First-principles data

When dissociation of adsorbed Rh(CH3C(O)CHC(CH2)O) into Rh* and CH3C(O)CHC(CH2)O* on Rh(100) is calculated with harmonic transition-state theory on rev-vdW-DF2 (remark: this method missed its lab check on barriers; the barrier may be too low, as DFT didn't follow the whole path; an earlier saddle may be higher), the lg(k_fwd/s⁻¹) at 200 °C is 2.2, the lg(k_fwd/s⁻¹) at 300 °C is 4.0, the lg(k_fwd/s⁻¹) at 400 °C is 5.3 and the log10 of the reverse reaction rate per site in s⁻¹ at unit coverages and 300 °C is 5.3.

When the surface reaction CH2CCHC_ads → CH2C_ads + CHC_ads on Ir(111) with a N precoverage of 3.9 × 10¹⁴ atoms/cm² (1.03 nm² surface supercell) is calculated with harmonic transition-state theory on r2SCAN+rVV10//rev-vdW-DF2 (remark: the same calculation in rev-vdW-DF2 missed its lab check on clean surfaces' barriers), the lg(k_fwd/s⁻¹) at 200 °C is -1.6, the lg(k_fwd/s⁻¹) at 300 °C is 1.1, the lg(k_fwd/s⁻¹) at 400 °C is 3.0 and the log10 of the reverse reaction rate per site in s⁻¹ at unit coverages and 300 °C is 2.8.

We ran harmonic transition-state theory on optB88-vdW//rev-vdW-DF2 on the reaction Mo(CH2CHCH2)Cp(CO)2* → Mo(CH2CCH2)Cp(CO)2* + H* on Mo(321) (remark: the same calculation in rev-vdW-DF2 missed its lab check on barriers; an adsorbate's ring lies on the surface, and has nearly left its metal; the barrier may be too low, as DFT didn't follow the whole path; the barrier may be far too high, as the path may not begin at the reactant's lowest pose) and found that its lg(k_fwd/s⁻¹) at 200 °C is 7.2, its lg(k_fwd/s⁻¹) at 300 °C is 8.2 and its lg(k_fwd/s⁻¹) at 400 °C is 9.0.

We ran harmonic transition-state theory on rev-vdW-DF2 on the reaction Ru(CH3)Cp(CO)2* → Ru(cyclo[CCHCHCHCH])(CH3)(CO)2* + H* on Ru(0001) precovered with 10.1 O per nm² (1.59 nm² surface supercell) (remark: this method missed its lab check on clean surfaces' barriers; may be too fast, as any rise to the separated fragments isn't counted) and found that its lg(k_fwd/s⁻¹) at 200 °C is 2.8, its lg(k_fwd/s⁻¹) at 300 °C is 5.0 and its lg(k_fwd/s⁻¹) at 400 °C is 6.6.

We ran harmonic transition-state theory on optB88-vdW//rev-vdW-DF2 on the reaction Ni(iPr-amd)2* + H* → Ni(iPr-amd)* + HiPr-amd* on Al-terminated NiAl(100) (HiPr-amd: N,N'-diisopropylacetamidine, iPr-amd: N,N'-diisopropylacetamidinate) (remark: the same calculation in rev-vdW-DF2 missed its lab check on barriers; an adsorbed state has a lower form, perhaps behind a barrier; the path may rise further; a lower minimum lies just before the saddle; only an estimate, as no saddle converged) and found that its lg(kf/s⁻¹) at 200 °C, site-normalised, unit coverages is 13.0, its lg(kf/s⁻¹) at 300 °C, site-normalised, unit coverages is 13.0 and its lg(kf/s⁻¹) at 400 °C, site-normalised, unit coverages is 12.6.